{"compound": "ScRuSi", "space_group": "Pnma", "method": "r2SCAN+SOC", "remark": "not checked against measurements", "ballistic conductance per area (across the (001) plane) [×10¹⁵ S/m²]": 0.518, "ballistic conductance per area (across the (100) plane) [×10¹⁵ S/m²]": 0.371, "ballistic conductance per area (across the (010) plane) [×10¹⁵ S/m²]": 0.656, "ballistic conductance per area (across the (110) plane) [×10¹⁵ S/m²]": 0.588, "ballistic conductance per area (across the (101) plane) [×10¹⁵ S/m²]": 0.465, "ballistic conductance per area (across the (011) plane) [×10¹⁵ S/m²]": 0.641}
{"compound": "non-polar orthorhombic (Pbcn) HfO2 with Ni on 3.12% of the cation sites and compensating vacancies on 1.56% of the O sites", "system": "stress-free, one quasi-random Hf31NiO63 cell", "method": "r2SCAN+rVV10", "effective coordination number of Ni": 4.9, "mean bond length of Ni [Å]": 2.023, "effective coordination number of Hf": 5.8, "mean bond length of Hf [Å]": 2.077, "effective coordination number of O": 2.9, "mean bond length of O [Å]": 2.076}
{"compound": "an extra Ni atom in hydrogenated amorphous silicon carbonitride (SiCN:H) with 39% H", "system": "charge 0, mean over cells", "method": "DD-PBE0 on r2SCAN geometries", "remark": "not checked against measurements; the glass is a bond-switching model; a saddle is unconfirmed", "barrier to migrate 10 Å from its lowest site [eV]": 1.77}
{"compound": "4H-carborundum", "system": "silicon vacancy defect next to the fluorine interstitial, 4H polytype, charge 0, spin 3/2, on the hexagonal site of Si, about Cs symmetry, nucleus: F with 1 C at 1.44 Å, part of the defect, 2.45 Å from the atom with the most spin", "method": "DFT-HSE06", "remark": "a state with opposed spins is lower; not HSE06's ground state; in a test radical the isotropic part was over 25% off the all-electron value", "isotropic ¹⁹F hyperfine coupling a [MHz]": 359, "axial ¹⁹F hyperfine coupling b (A∥ = a + 2b) [MHz]": -17.3}
{"compound": "Si vacancy on the Si-terminated (210) surface of CsCl-type RuSi", "system": "ideal cut, lowest-energy termination", "method": "DFT-PBEsol", "remark": "not checked against measurements; this ideal face wouldn't be stable in equilibrium", "effective formation energy (against the bulk, stoichiometric crystal at 300 °C) [eV]": 0.34}
{"compound": "amorphous InGaZnO4 of low density (5.53 g/cm³)", "system": "O atom (bonded to 3 In at 2.05 to 2.11 Å), defect-free, quenched sample 3", "method": "r2SCAN with semicore states", "remark": "such values missed their lab check; a learned potential made the glass", "quadrupole coupling C_Q of ¹⁷O [MHz]": 5.04}
{"compound": "antipolar orthorhombic ZrO2 (space group Pbca) in which aluminum and scandium substitute for 3.12% and 3.12% of the cations, respectively, and 1.56% of the oxygen sites are left empty to compensate", "system": "stress-free, one quasi-random Zr30AlScO63 cell", "method": "r2SCAN+rVV10", "remark": "not checked against measurements", "computed band gap (counting any defect levels) [eV]": 4.18}
{"compound": "a-InZnO (In:Zn = 1:3)", "system": "O atom (neighbours Zn at 1.90 Å (which has 3 O), Zn at 1.95 Å (4 O), In at 2.08 Å (5 O); 2.34 Å from the defect) at interstitial H (charge 0; as H on metal; nearest metals Zn at 1.7 Å, Zn at 1.9 Å, In at 2.1 Å, In at 2.7 Å and Zn at 3.1 Å)", "method": "LAK on r2SCAN geometries", "remark": "a learned potential made the glass; the structure isn't a minimum in HSE06; this form is never the stable one in HSE06", "isotropic ¹⁷O hyperfine coupling [MHz]": -31.1, "principal ¹⁷O hyperfine value (smallest in size) [MHz]": -13.7, "principal ¹⁷O hyperfine value (middle in size) [MHz]": -14.1, "principal ¹⁷O hyperfine value (largest in size) [MHz]": -65.4}
{"compound": "clean (001) surface of C54-TiSi2", "system": "reaction Ru(dmpd)2 → Ru(dmpd)* + dmpd* (with further changes of bonds; Ru(dmpd)2 = bis(2,4-dimethylpentadienyl)ruthenium), 1.57 nm² cell", "method": "RPBE//r2SCAN+rVV10", "remark": "r2SCAN+rVV10 missed its lab check on barriers; a higher saddle may lie on the way; crowded by its periodic images; includes a rearrangement of the surface; other bonds change too; the adsorbed molecule has a nearly broken bond; the saddle may be that of another motion; the slab has a lower form", "activation barrier (from the adsorbed state) [eV]": 1.38}
{"compound": "phosphosilicate glass with one P to eight Si (modelled as Si32P4O74)", "system": "reaction P-O + H2 → P-H + H-O of one molecule with one P-O bond, at one 1.59 Å bond picked as typical, with the attacked P bonded to 4 O, and the leaving O to 2 P at an angle of 133° to the bond", "method": "r2SCAN+rVV10", "remark": "the glass is a bond-switching model", "zero-point correction to the energy of the molecule beside the bond before it reacts (relative to the free gas and the empty glass) [eV]": 0.08, "zero-point correction to the reaction energy (from the free gas and the empty glass) [eV]": 0.29}
{"compound": "solid Ag(C10H10F7O2)(PEt3) (C10H10F7O2 has SMILES CC(C)(C)C(=O)C=C([O-])C(F)(F)C(F)(F)C(F)(F)F)", "system": "molecular crystal, space group Pbcn, 8 formula units per primitive cell", "method": "rev-vdW-DF2", "remark": "this method missed its lab check on differences between like compounds", "change in zero-point energy on sublimation [kJ/mol]": -2.4}
{"compound": "product complex of the gas-phase protolysis Pt(acac)2 + HCl → Pt(acac)Cl + Hacac", "system": "singlet; Hacac: acetylacetone (enol), acac: acetylacetonate", "method": "PBE0-D3(BJ)//ωB97X-D3(BJ)", "remark": "not checked against measurements", "enthalpy at 298 K relative to the separated reactants [kJ/mol]": -60.3}
{"compound": "LiAl3", "space_group": "Pm-3m", "system": "randomly placed Al vacancies, 5.8 per 100 lattice sites, or 8% of the Al sites", "method": "DFT-PBEsol", "root-mean-square displacement of the atoms from their lattice sites [Å]": 0.07, "largest principal strain against the perfect crystal at equal volume (in any cell, uncertain by up to 2 points) [%]": 0.4}
{"compound": "Si–O bond cleavage in Si(OSiH3)2(OH)-OH (a cluster model of SiO2) by HF2⁻ in aqueous solution", "system": "3 further explicit waters, etchant at 1 mol/L, associative path", "method": "ωB97M-V/SMD//B3LYP-D4", "remark": "this method missed its lab check; in ωB97M-V/SMD it lies below a neighboring minimum, so is no barrier from that side", "Gibbs energy of the third transition state relative to the separated reactants (Si-O breaks, 25 °C) [kJ/mol]": 26.6}
{"compound": "interstitial H atom near the interface of Al2O3 with GaN(0001)", "system": "3.5 Å into the GaN from interface 2, the N face, (000-1), of GaN against Al2O3, bonded to 1 N at charge +1, bonded to 3 Ga at charge -1", "method": "HISS", "remark": "one site in one model; the H stays a proton, with its electrons on the stack's own atoms; its depth differs with its charge; the same calculation in HSE06 missed its lab check", "effective correlation energy U (charge 0) [eV]": -2.48}
{"compound": "an isolated pair of neutral Ca and Au atoms", "system": "lowest electronic state found, relative to the separate atoms", "method": "scalar-relativistic r2SCAN", "remark": "not checked against measurements", "interaction energy (2.2 Å apart) [eV]": -2.155}